DFT results

Tl2NdBiS4 in P2/m, No. 10 by r2SCAN+rVV10 → valence-band separation E_v1 − E_v2 1.06 eV
Zn2In2S5 in R3m, No. 160 by r2SCAN+rVV10 → valence-band separation E_v1 − E_v2 0.00 eV
NiSiSe3 in C2/m by r2SCAN+rVV10 → valence-band separation E_v1 − E_v2 0.05 eV
LaAlO3 (lanthanum aluminate) in P-1, No. 2 by r²SCAN → valence-band separation E_v1 − E_v2 0.00 eV
Ga2TeS2 in I41md by r2SCAN+rVV10 → valence-band separation E_v1 − E_v2 0.00 eV
Ca3SiN3H in C2/c, No. 15 by r²SCAN → valence-band separation E_v1 − E_v2 0.00 eV
C4H10ClNO3 in P2_1, No. 4 by r2SCAN+rVV10 → valence-band separation E_v1 − E_v2 0.00 eV
Rb2VOF5 in I4mm, No. 107 by r²SCAN → valence-band separation E_v1 − E_v2 0.00 eV
Cu2ZnSiSe2S2 in Fmm2, No. 42 by r²SCAN → valence-band separation E_v1 − E_v2 0.01 eV
Tl2SrO2 in R-3m, No. 166 by r2SCAN+rVV10 → valence-band separation E_v1 − E_v2 0.89 eV
C6H16GaNO in P2_1, No. 4 by r2SCAN+rVV10 → valence-band separation E_v1 − E_v2 0.00 eV
PmTb3N4 in P2/c, No. 13 by r²SCAN → valence-band separation E_v1 − E_v2 0.00 eV
LuTa3O9 in Pnma, No. 62 by r²SCAN → valence-band separation E_v1 − E_v2 0.05 eV
C15H15BrN4 in P21/m by r2SCAN+rVV10 → valence-band separation E_v1 − E_v2 0.00 eV
KNaPt(CN)4·3H2O in Cc, No. 9 by r2SCAN+rVV10 → valence-band separation E_v1 − E_v2 2.07 eV
Cs5S2F in C2/c, No. 15 by r2SCAN+rVV10 → valence-band separation E_v1 − E_v2 0.00 eV
ZnSnP14 in Pnma, No. 62 by r²SCAN → valence-band separation E_v1 − E_v2 0.00 eV
KIn3S5 in C2/m, No. 12 by r²SCAN → valence-band separation E_v1 − E_v2 0.00 eV
Ag2Pb2US6 in C2/m, No. 12 by r2SCAN+rVV10 → valence-band separation E_v1 − E_v2 0.14 eV
Sm6WO12 in R-3, No. 148 by r²SCAN → valence-band separation E_v1 − E_v2 0.00 eV
NaLiTl2F8 in P2/m, No. 10 by r²SCAN → valence-band separation E_v1 − E_v2 0.01 eV
K4Na2BiAs in P-6m2 by r2SCAN+rVV10 → valence-band separation E_v1 − E_v2 0.00 eV
Cu2CoGaO4 in P-3m1, No. 164 by r2SCAN+U → valence-band separation E_v1 − E_v2 0.00 eV
La2ONCl in C2/m, No. 12 by r²SCAN → valence-band separation E_v1 − E_v2 0.05 eV
Ba4N2ICl in R-3m by r2SCAN+rVV10 → valence-band separation E_v1 − E_v2 0.01 eV
RbLi2InBr6 in R-3, No. 148 by r2SCAN+rVV10 → valence-band separation E_v1 − E_v2 0.00 eV
K2LiLuCl6 in Fm-3m, No. 225 by r2SCAN+rVV10 → valence-band separation E_v1 − E_v2 0.00 eV
Pr2W2O9 in P2_1/c, No. 14 by r²SCAN → valence-band separation E_v1 − E_v2 0.00 eV
AsSeCl in P2_1/c, No. 14 by r2SCAN+rVV10 → valence-band separation E_v1 − E_v2 0.53 eV
cubic lutetium oxide by r²SCAN → valence-band separation E_v1 − E_v2 0.00 eV
Ba2B5O9(OH) in P2_1/c, No. 14 by r²SCAN → valence-band separation E_v1 − E_v2 0.00 eV
In2GeTe4 in I-4, No. 82 by r2SCAN+rVV10 → valence-band separation E_v1 − E_v2 1.31 eV